DFT results

compound	space group	case	theory	remark	result
rhombohedral Ca$_2$RuZn$_3$	R-3m, #166	-	PBEsol	-	resistivity ρ at 300 K 38.2 μΩ-cm
Co2Fe3	C2/m	+1.2% biaxial strain in the (001) plane	HSE06	-	magnetic moment 2.53 μB per atom
orthorhombic Ga$_4$NAs$_3$	Pmm2, #25	-	HSE03	-	average volume per atom 19.6 A^3/atom
monoclinic ordered CsK$_{0.5}$Rb$_{0.5}$AuP	Pm, #6	-	AK13	-	calculated bandgap energy 1.88 eV
orthorhombic Mn$_5$Os	Cmmm, #65	-	LDA	doubtful: it includes the strain energy of another functional's geometry	formation energy 0.05 eV per atom
Ti2Pt2Ag2InAl	P-4m2	-	HSE06	-	average volume per atom 16.3 A^3/atom
β-As$_2$Te$_3$	R-3m, #166	-	CHGNet 0.3.0+D3(BJ) (machine-learned potential)	-	lowest Γ-point phonon frequency excluding acoustic modes (imaginary reported as negative) 31.64 cm^-1
Gd4P3Sb	Cmmm	-	PET-OMat-S (machine-learned potential)	-	B$_0$ 71 GPa
rhombohedral Be$_2$Zn$_5$S$_5$Te$_2$	R3m, #160	-	PET-OMat-S (machine-learned potential)	-	C$_{44}$ 22.87 GPa; Poisson's ratio from the Hill-averaged bulk and shear moduli 0.309; longitudinal acoustic velocity (polycrystalline average) 4.753 km s⁻¹; polycrystalline shear wave velocity 2.501 km s⁻¹; Debye temperature from elastic constants 301.7 K
tetragonal NbF$_4$	I4/mmm, #139	-	optB86b-vdW	-	density of electronic states g(E) within roughly 0.4 eV on either side of the Fermi level 0.608 states/eV per atom
tetragonal Ni$_2$AuCd	P4/mmm, #123	uniaxial strain ∥ [100]: -0.5%	PBEsol	-	lowest Γ-point phonon frequency excluding acoustic modes (imaginary reported as negative) 89.82 cm^-1
orthorhombic Pb$_2$BiInS$_5$	Cmc2$_1$, #36	-	PET-MAD-S 1.6 (machine-learned potential)	doubtful: it relaxed to a cell whose proportions differ from the given one's by over 8%	lowest Γ-point phonon frequency excluding acoustic modes (imaginary reported as negative) 15.78 cm^-1
rhombohedral ordered In$_{1.5}$Al$_{0.5}$Se$_3$	R3, #146	biaxial ε$_∥$ = -0.75%, (0001) plane	SevenNet-0 (machine-learned potential)	-	average volume per atom 25.3 A^3/atom
tetragonal NaLiMgSe$_2$	I-4m2, #119	-	vdW-DF-cx	-	lowest Γ-point phonon frequency excluding acoustic modes (imaginary reported as negative) 43.41 cm^-1
ScNiGa	P63/mmc	-	r²SCAN	-	formation energy -0.67 eV per atom
gamma-GaSe	-	uniaxial strain ∥ [1-100]: +2%	LDA	-	strain energy per atom 2.506 meV/atom; axial stress under uniaxial loading (tensile positive) 1.775 GPa
BeCd2Te3	P3m1	+2.4% biaxial strain in the (0001) plane, other dimensions held	DD-r2SCANH+SOC	-	calculated bandgap energy 1.86 eV
monoclinic ordered Mg$_{0.25}$Cd$_{0.25}$Zn$_{0.5}$Se$_{0.5}$S$_{0.5}$	C2, #5	-	vdW-DF2	-	formation energy -0.99 eV per atom
orthorhombic Rb$_2$NaAgTiSe$_4$	C222, #21	-	r2SCAN50	-	calculated bandgap energy 4.79 eV
orthorhombic RhPtZnIn	Pmmm, #47	-	r²SCAN	-	resistivity ρ at 300 K 7.3 μΩ-cm
Mg3Cd4S5Se2	R3m	-	PET-OMAD-S (machine-learned potential)	-	average volume per atom 24.8 A^3/atom
rhombohedral BaLa$_2$Ir	R3m, #160	-	MACE-MPA-0 (machine-learned potential)	without LO-TO splitting	maximum zone-center phonon frequency (no LO-TO splitting) 125 cm^-1
PbGeS2Se2	C2/m	-	rVV10	-	⟨d$_{NN}$⟩ (Pb site, 6-fold coordination) 2.854 Å
GaB3P4	Cm	-	GAM	-	average volume per atom 13.6 A^3/atom
tetragonal GaBF$_4$	I-42m, #121	-	PBEsol	-	C$_{13}$ 15.51 GPa; C$_{33}$ 44.61 GPa; C$_{44}$ 1.96 GPa; Poisson's ratio from the Hill-averaged bulk and shear moduli 0.404
cubic perovskite YAlO$_3$	-	-	TASK	-	calculated E$_g$ (direct) 4.823 eV
orthorhombic Ga$_5$N$_2$As$_3$	Imm2, #44	-	r²SCAN	-	average volume per atom 17.5 A^3/atom
LiRuF6	P312	-1.2% biaxial strain in the (0001) plane	r²SCAN	-	average volume per atom 11.6 A^3/atom
monoclinic K$_5$H$_4$F	C2/m, #12	-	HSE06	-	lowest Γ-point phonon frequency excluding acoustic modes (imaginary reported as negative) 77.31 cm^-1
hexagonal LuCuO$_2$	P6$_3$/mmc, #194	-	LDA	-	lowest Γ-point phonon frequency excluding acoustic modes (imaginary reported as negative) 26.57 cm^-1
ScAu2Al	Fm-3m	-	SCAN	-	density of electronic states g(E) within roughly 0.2 eV on either side of the Fermi level 0.415 states/eV per atom; mean magnitude of the group velocity on the Fermi surface 7.885 10⁵ m/s
In3GaP4	R3m	-	GFN1-xTB (tight binding)	-	average volume per atom 25.3 A^3/atom